Formula	System	Functional	Result
transition state of the gas-phase protolysis MoHCp(CO)3 + HI → MoHI(CO)3 + CpH	on the singlet surface	ωB97X-D3(BJ)	H-C distance (forming bond) 1.20 Å; Mayer bond order of the forming H-C bond 0.66
gas-phase protonolysis TS for Al(CH3)2F + HF → Al(CH3)F2 + CH4	on the singlet surface	ωB97X-D3(BJ)	H-C distance (forming bond) 1.63 Å; Mayer bond order of the forming H-C bond 0.26
the reactant complex of the gas-phase protolysis Al(CH3)3 + PH3 → Al(CH3)2(PH2) + CH4	singlet	ωB97X-D3(BJ)	distance between the H and C atoms that become bonded in the reaction 3.89 Å; MBO of the H–C bond that forms in the reaction 0.00
transition state of the gas-phase protolysis Rh(EtCp)(chd) + HCl → Rh(chd)Cl + EtCpH	singlet path; EtCpH: 1-ethylcyclopentadiene, chd: 1,3-cyclohexadiene	ωB97X-D3(BJ)	H-C distance (forming bond) 1.22 Å; Mayer bond order of the forming H-C bond 0.64
reactant adduct in the vapor-phase protolysis step In(CH3)(NH2)2 + NH3 → In(NH2)3 + CH4	multiplicity = 1	ωB97X-D3(BJ)	distance between the H and C atoms that become bonded in the reaction 3.71 Å; MBO of the H–C bond that forms in the reaction 0.00
product complex of the gas-phase protolysis Rh(MeCp)(chd) + PH3 → Rh(PH2)(chd) + MeCpH	singlet; MeCpH: 1-methylcyclopentadiene, chd: 1,3-cyclohexadiene	ωB97X-D3(BJ)	distance between the H and C atoms that become bonded in the reaction 1.10 Å; MBO of the H–C bond that forms in the reaction 0.94
transition state of the gas-phase protolysis Ni(CH2CHCH2)Cp + (CH3)3CNH2 → Ni((CH3)3CNH)Cp + CH3CHCH2	triplet PES	ωB97X-D3(BJ)	H-C distance (forming bond) 1.34 Å; Mayer bond order of the forming H-C bond 0.63
product complex of the gas-phase protolysis Ir(CH2CHCHCH2)Cp + CH3OH → Ir(CH2CHCHCH2)(CH3O) + CpH	multiplicity = 1	ωB97X-D3(BJ)	distance between the H and C atoms that become bonded in the reaction 1.11 Å; MBO of the H–C bond that forms in the reaction 0.91
the product complex of the gas-phase protolysis Rh(cod)Cp + PH3 → Rh(PH2)(cod) + CpH	singlet; cod: 1,5-cyclooctadiene	ωB97X-D3(BJ)	distance between the H and C atoms that become bonded in the reaction 1.10 Å; MBO of the H–C bond that forms in the reaction 0.95
transition state of the gas-phase protolysis RuCp2 + PH3 → Ru(PH2)Cp + CpH	on the singlet surface	ωB97X-D3(BJ)	H-C distance (forming bond) 1.40 Å; Mayer bond order of the forming H-C bond 0.46
gas-phase protonolysis TS for In(CH3)3 + CH3CH2OH → In(CH3CH2O)(CH3)2 + CH4	on the singlet surface	ωB97X-D3(BJ)	H-C distance (forming bond) 1.44 Å; Mayer bond order of the forming H-C bond 0.47
gas-phase protonolysis TS for Ga(CH3)3 + CH3CH2OH → Ga(CH3CH2O)(CH3)2 + CH4	on the singlet surface	ωB97X-D3(BJ)	H-C distance (forming bond) 1.43 Å; Mayer bond order of the forming H-C bond 0.44